Calculated properties

acid hydrolysis of the Si–Cl bond in SiCl$_2$(OH)-Cl by aqueous H$_3$O⁺, 3 added explicit waters, c(etchant) = 1 mol/L, along the associative path by ωB97M-V/C-PCM//B3LYP-D4 (remark: this method missed its lab check; probably too high, as the hydronium must stay beside the bond) -> Gibbs energy of the reactant complex relative to the separated reactants (25 °C) 37.4 kJ/mol, Gibbs energy of the first transition state relative to the separated reactants (Si-O forms, 25 °C) 77.7 kJ/mol, Gibbs energy of the first intermediate relative to the separated reactants (adduct, 25 °C) 85.8 kJ/mol, Gibbs energy of the second intermediate relative to the separated reactants (adduct, 25 °C) 78.9 kJ/mol, Gibbs energy of the third transition state relative to the separated reactants (Si-Cl breaks, 25 °C) 85.5 kJ/mol, Gibbs energy of the product complex relative to the separated reactants (25 °C) 43.4 kJ/mol
aqueous cleavage of the Si-O bond of Si(C2H5)(OH)2-OSiH3 (a cluster model of a low-k film or a silane's monolayer) by acid hydrolysis with H3O⁺, 3 added explicit waters, c(etchant) = 1 mol/L, along the associative path by PBE0-D3(BJ)/SMD//B3LYP-D4 (remark: this method missed its lab check; probably too high, as the hydronium must stay beside the bond) -> Gibbs energy of the reactant complex relative to the separated reactants (25 °C) 26.0 kJ/mol, Gibbs energy of the first transition state relative to the separated reactants (Si-O forms and 2 H transfers, 25 °C) 91.3 kJ/mol, Gibbs energy of the intermediate relative to the separated reactants (adduct, 25 °C) 90.1 kJ/mol, Gibbs energy of the second transition state relative to the separated reactants (Si-O breaks and H transfer, 25 °C) 90.1 kJ/mol, Gibbs energy of the product complex relative to the separated reactants (25 °C) 46.0 kJ/mol
the aqueous cleavage of the Hf-O bond of Hf(OH)3-OZr(OH)3 (a cluster model of doped or mixed HfO2) by HF with H3O⁺, 3 further explicit waters, etchant at 1 mol/L, its parts already together, a path on which the metal first binds the new group by ωB97M-V/C-PCM//B3LYP-D4 (remark: this method missed its lab check; includes the metal's uptake of water; the metal may hold too few waters; forms with a further bridge, which can be much lower, were left out) -> Gibbs energy of the reactant complex relative to the separated reactants (25 °C) -154.7 kJ/mol, Gibbs energy of the first transition state relative to the separated reactants (Hf-F forms, 25 °C) -146.7 kJ/mol, Gibbs energy of the first intermediate relative to the separated reactants (with the bond whole and a new group other than water on the metal, 25 °C) -237.1 kJ/mol, Gibbs energy of the second transition state relative to the separated reactants (2 H transfers, 25 °C) -159.4 kJ/mol, Gibbs energy of the second intermediate relative to the separated reactants (with the bond whole and a new group other than water on the metal, 25 °C) -245.6 kJ/mol, Gibbs energy of the third transition state relative to the separated reactants (Hf-O breaks, 25 °C) -156.2 kJ/mol
aqueous cleavage of the Si-O bond of Si(CH3)-O at a corner of the cage Si4O6, whose other corners bear H (a cluster model of a low-k organosilicate) by HF, 3 added explicit waters, c(etchant) = 1 mol/L, along the associative path by r2SCAN-D4/SMD//B3LYP-D4 (remark: this method missed its lab check) -> Gibbs energy of the reactant complex relative to the separated reactants (25 °C) 31.9 kJ/mol, Gibbs energy of the first transition state relative to the separated reactants (Si-F forms and H transfer, 25 °C) 54.7 kJ/mol, Gibbs energy of the intermediate relative to the separated reactants (adduct, 25 °C) 50.1 kJ/mol, Gibbs energy of the product complex relative to the separated reactants (25 °C) -52.6 kJ/mol
Ge–Si oxidation by HO$_2$⁻(aq) in SiGe modeled as the GeH$_2$(SiH$_3$)-SiH$_3$ cluster, 1 further explicit water, etchant at 1 mol/L, multistep oxidation by DLPNO-CCSD(T)/CBS//B3LYP-D4 plus ωB97M-V/SMD solvation (remark: this method missed its lab check; with so few waters the separated reactants lie too high, so the etchant seems too reactive) -> Gibbs energy of the reactant complex relative to the separated reactants (25 °C) 27.2 kJ/mol, Gibbs energy of the first transition state relative to the separated reactants (Si-O forms, 25 °C) 32.0 kJ/mol, Gibbs energy of the intermediate relative to the separated reactants (with the bond whole, 25 °C) -1.7 kJ/mol, Gibbs energy of the second transition state relative to the separated reactants (Ge-O forms, Ge-Si breaks and O-O breaks, 25 °C) 21.2 kJ/mol, Gibbs energy of the product complex relative to the separated reactants (25 °C) -422.6 kJ/mol
reaction of the HF$_2$⁻ ion with Si(GeH$_3$)$_2$F-H (a cluster model of SiGe) in water that breaks the Si-H bond, 3 added explicit waters, c(etchant) = 1 mol/L, along the associative path by ωB97M-V/C-PCM//B3LYP-D4 (remark: this method missed its lab check) -> Gibbs energy of the reactant complex relative to the separated reactants (25 °C) 24.8 kJ/mol, Gibbs energy of the first intermediate relative to the separated reactants (adduct, 25 °C) 10.2 kJ/mol, Gibbs energy of the second transition state relative to the separated reactants (Si-F forms and H transfer, 25 °C) 50.6 kJ/mol, Gibbs energy of the second intermediate relative to the separated reactants (adduct, 25 °C) 47.5 kJ/mol, Gibbs energy of the third transition state relative to the separated reactants (Si-H breaks and H transfer, 25 °C) 56.9 kJ/mol, Gibbs energy of the product complex relative to the separated reactants (25 °C) -92.6 kJ/mol
Ge-O bond breaking by HF$_2$⁻(aq) in GeO$_2$ modeled as a Ge(OH)F$_2$-OGe(OH)$_3$ cluster, 3 added explicit waters, c(etchant) = 1 mol/L, along the associative path by ωB97M-V/SMD//B3LYP-D4 (remark: this method missed its lab check) -> Gibbs energy of the reactant complex relative to the separated reactants (25 °C) 6.1 kJ/mol, Gibbs energy of the first transition state relative to the separated reactants (Ge-F forms and H transfer, 25 °C) 19.7 kJ/mol, Gibbs energy of the first intermediate relative to the separated reactants (adduct, 25 °C) -39.3 kJ/mol, Gibbs energy of the second transition state relative to the separated reactants (Ge-F forms and H transfer, 25 °C) -20.6 kJ/mol, Gibbs energy of the second intermediate relative to the separated reactants (adduct, 25 °C) -55.0 kJ/mol, Gibbs energy of the third transition state relative to the separated reactants (H transfer, 25 °C) -42.3 kJ/mol
reaction in which aqueous H$_2$O$_2$ retains its O–O bond while splitting the Ta–N bond of a TaO(OH)$_2$-NHTaO(OH)$_2$ cluster mimicking an oxidized tantalum nitride surface, 3 additional explicit H₂O, etchant at 1 mol L⁻¹, path starting with binding of the new group at the metal center by ωB97M-V/SMD//B3LYP-D4 (remark: this method missed its lab check; includes the metal's uptake of water; the metal may hold too few waters; forms with a further bridge, which can be much lower, were left out) -> Gibbs energy of the reactant complex relative to the separated reactants (25 °C) -73.5 kJ/mol, Gibbs energy of the first transition state relative to the separated reactants (Ta-O forms, 25 °C) -73.2 kJ/mol, Gibbs energy of the first intermediate relative to the separated reactants (with the bond whole and a new group other than water on the metal, 25 °C) -84.0 kJ/mol, Gibbs energy of the second transition state relative to the separated reactants (2 H transfers, 25 °C) -80.1 kJ/mol, Gibbs energy of the second intermediate relative to the separated reactants (with the bond whole and a new group other than water on the metal, 25 °C) -92.7 kJ/mol, Gibbs energy of the product complex relative to the separated reactants (25 °C) -124.2 kJ/mol
reaction in which HO$_2$⁻ in water oxidizes the silicon–silicon bond of the Si model cluster Si(OH)$_3$-SiH$_3$, no additional explicit water molecules, 1 M etchant, stepwise oxidation by ωB97M-V/C-PCM//B3LYP-D4 (remark: this method missed its lab check; with so few waters the separated reactants lie too high, so the etchant seems too reactive) -> Gibbs energy of the reactant complex relative to the separated reactants (25 °C) -51.5 kJ/mol, Gibbs energy of the first transition state relative to the separated reactants (Si-O forms and H transfer, 25 °C) -21.4 kJ/mol, Gibbs energy of the intermediate relative to the separated reactants (adduct, 25 °C) -56.2 kJ/mol, Gibbs energy of the second transition state relative to the separated reactants (Si-O forms, Si-Si breaks, O-O breaks and H transfer, 25 °C) -31.5 kJ/mol, Gibbs energy of the product complex relative to the separated reactants (25 °C) -592.4 kJ/mol
Si–Si bond cleavage in the silicon cluster model Si(SiH$_3$)(OH)$_2$-SiH$_3$ by aqueous HO$_2$⁻ with the O–O bond left intact, 3 added explicit waters, c(etchant) = 1 mol/L, along the associative path by ωB97M-V/C-PCM//B3LYP-D4 (remark: this method missed its lab check) -> Gibbs energy of the reactant complex relative to the separated reactants (25 °C) -20.2 kJ/mol, Gibbs energy of the first transition state relative to the separated reactants (Si-O forms, 25 °C) 8.2 kJ/mol, Gibbs energy of the intermediate relative to the separated reactants (adduct, 25 °C) -16.9 kJ/mol, Gibbs energy of the second transition state relative to the separated reactants (Si-Si breaks and H transfer, 25 °C) 2.2 kJ/mol, Gibbs energy of the product complex relative to the separated reactants (25 °C) -116.2 kJ/mol
reaction [In(OH)$_3$–NH$_2$]⁻(aq) + HF$_2$⁻(aq) (In–N cleavage, cluster model of InN in base), 3 additional explicit H₂O, etchant at 1 mol L⁻¹, path starting with binding of the new group at the metal center by LC-ωPBE-D3(BJ)/SMD//B3LYP-D4 (remark: this method missed its lab check; continuum solvation is poor at so high a charge; includes the metal's uptake of water; the metal may hold too few waters) -> Gibbs energy of the reactant complex relative to the separated reactants (25 °C) -44.5 kJ/mol, Gibbs energy of the first transition state relative to the separated reactants (In-F forms, 25 °C) -31.1 kJ/mol, Gibbs energy of the first intermediate relative to the separated reactants (with the bond whole and a new group other than water on the metal, 25 °C) -60.7 kJ/mol, Gibbs energy of the second transition state relative to the separated reactants (In-F forms, 25 °C) -50.1 kJ/mol, Gibbs energy of the second intermediate relative to the separated reactants (with the bond whole and a new group other than water on the metal, 25 °C) -66.4 kJ/mol, Gibbs energy of the third transition state relative to the separated reactants (In-N breaks, 25 °C) -35.0 kJ/mol
wet-etch step in which aqueous F⁻ breaks the Zr-O bond of the ZrO$_2$ cluster model ZrF$_3$-OZr(OH)$_3$, 3 additional explicit H₂O, etchant at 1 mol L⁻¹, path starting with binding of the new group at the metal center by r2SCAN-D4/SMD//B3LYP-D4 (remark: this method missed its lab check; includes the metal's uptake of water; the metal may hold too few waters; forms with a further bridge, which can be much lower, were left out) -> Gibbs energy of the reactant complex relative to the separated reactants (25 °C) -79.4 kJ/mol, Gibbs energy of the first transition state relative to the separated reactants (Zr-F forms, 25 °C) -57.6 kJ/mol, Gibbs energy of the intermediate relative to the separated reactants (with the bond whole and a new group other than water on the metal, 25 °C) -136.6 kJ/mol, Gibbs energy of the second transition state relative to the separated reactants (Zr-O breaks, 25 °C) -72.5 kJ/mol, Gibbs energy of the product complex relative to the separated reactants (25 °C) -97.4 kJ/mol
Si–O bond scission in Si(OSiH$_3$)(CH$_3$)$_2$–OSiH$_3$ (low-k SiCOH cluster model) by HF together with H$_3$O⁺ in water, direct mechanism with no adduct intermediate, 3 additional explicit waters, preformed etchant complex at 1 mol/L by ωB97M-V/C-PCM//B3LYP-D4 (remark: this method missed its lab check) -> Gibbs energy of the reactant complex relative to the separated reactants (25 °C) 34.8 kJ/mol, Gibbs energy of the transition state relative to the separated reactants (Si-F forms, Si-O breaks and 3 H transfers, 25 °C) 87.6 kJ/mol, Gibbs energy of the product complex relative to the separated reactants (25 °C) 14.6 kJ/mol
H$_3$O⁺-mediated Si–N hydrolysis in the SiN_x cluster model Si(OH)$_3$-NH$_2$ in aqueous acid, no further explicit waters, etchant at 1 mol/L, associative path by DLPNO-CCSD(T)/CBS//B3LYP-D4 plus ωB97M-V/SMD solvation (remark: this method missed its lab check; with so few waters the separated reactants lie too high, so the etchant seems too reactive) -> Gibbs energy of the reactant complex relative to the separated reactants (25 °C) -65.9 kJ/mol, Gibbs energy of the first transition state relative to the separated reactants (Si-O forms, 25 °C) -61.4 kJ/mol, Gibbs energy of the intermediate relative to the separated reactants (adduct, 25 °C) -63.4 kJ/mol, Gibbs energy of the second transition state relative to the separated reactants (Si-N breaks and H transfer, 25 °C) 7.6 kJ/mol, Gibbs energy of the product complex relative to the separated reactants (25 °C) -135.3 kJ/mol
boron–fluorine bond rupture by water in [B(OH)$_3$–F]⁻(aq), 3 further explicit waters, in pure water, dissociative path by PBE0-D3(BJ)/SMD//B3LYP-D4 (remark: this method missed its lab check) -> Gibbs energy of the reactant complex relative to the separated reactants (25 °C) 4.9 kJ/mol, Gibbs energy of the first transition state relative to the separated reactants (B-F breaks, 25 °C) 34.8 kJ/mol, Gibbs energy of the intermediate relative to the separated reactants (with the bond broken and nothing in its place, 25 °C) -3.4 kJ/mol, Gibbs energy of the second transition state relative to the separated reactants (B-O forms, 25 °C) 37.4 kJ/mol, Gibbs energy of the product complex relative to the separated reactants (25 °C) 29.9 kJ/mol
Si-N cleavage reaction in the SiN_x wet etch by aqueous HF (model cluster Si(NHSiH$_3$)$_2$F-NHSiH$_3$), 3 added explicit waters, c(etchant) = 1 mol/L, along the associative path by PBE0-D3(BJ)/SMD//B3LYP-D4 (remark: this method missed its lab check) -> Gibbs energy of the reactant complex relative to the separated reactants (25 °C) 26.9 kJ/mol, Gibbs energy of the first transition state relative to the separated reactants (Si-F forms and 2 H transfers, 25 °C) 51.3 kJ/mol, Gibbs energy of the first intermediate relative to the separated reactants (adduct, 25 °C) 32.3 kJ/mol, Gibbs energy of the second intermediate relative to the separated reactants (adduct, 25 °C) -1.3 kJ/mol, Gibbs energy of the third transition state relative to the separated reactants (Si-N breaks, 25 °C) 10.7 kJ/mol, Gibbs energy of the product complex relative to the separated reactants (25 °C) -16.2 kJ/mol